crystal, symmetry, case, theory, remark, result
BeZn2Te3, -, "thin (100)-oriented layer, about 8 Å thick ({110} on the underlying cubic axes), with O for the outermost Te", PBEsol, -, ⟨dNN⟩ 1.875 Å; vertical height h between the lowest and highest atoms 5.445 Å; nearest-neighbor distance between a substituted site and the rest of the film 1.451 Å
Al2B2P3Sb, No. 160, "P(Al)^0 center (3-fold site), 32-atom cell, from the pure elements", SCAN, doubtful: it includes the strain energy of another functional's geometry, E_f 2.77 eV
Ba4GeBr4, No. 12, "Ge(Br)^0 center (5-fold site), 27-atom cell", r2SCAN+rVV10, "doubtful: the moment doesn't fit the electron count, so bands are partly filled on this k-mesh", total spin magnetic moment of the cell 2.001 μ_B; maximum spin magnetic moment on a single atom 0.943 μ_B
AlIn4P2Sb3, No. 8, -, HSE06, -, theoretical energy gap 0.54 eV
Ti8TaWCo6, I4/mmm, -, MACE-MPA-0 (machine-learned potential), -, volume per atom 14.0 Å3/atom
Sr3Mg2(101), No. 123, 12.3 Å film, HISS, doubtful: it includes the strain energy of another functional's geometry, surface energy σ 0.49 J m-2
NbVAl6, P4/mmm, "neutral Al vacancy (next to 8 Al, 2 Nb and 2 V), 32-atom cell", PBEsol, -, DOS near EF (about ±0.4 eV) 0.431 states/eV per atom
EuSnF7(001), No. 4, 8.1 Å film, PBEsol, -, maximum spin magnetic moment on a single atom 5.878 μ_B
FrAt, No. 221, -, HSE06, -, theoretical largest eigenvalue gap in the neighborhood of the Fermi level 3.413 eV; theoretical E_gap (HOMO-LUMO) 3.413 eV
YMn2PN(100), No. 63, 5.4 Å film, r2SCAN, -, net spin moment 1.26 Bohr magnetons per atom
kappa-phase Zr9Mo4O3, -, "Ta(Zr) center (14-fold site), 1 in 18", r2SCAN, -, lattice parameter a 8.620 Å; lattice parameter c 8.473 Å; mean dopant–neighbour distance over the 2 closest atoms 2.171 Å; change in average atomic volume -0.863 %
WRh3, No. 194, -, LDA, -, DOS near EF (about ±0.4 eV) 0.709 states/eV per atom